We ran DFT-r2SCAN on ordered Zr0.5Ti0.5WSi2 (Pmm2, #25) (external pressure of 4 GPa) and found that its mean atomic volume is 15.2 Å³ per atom.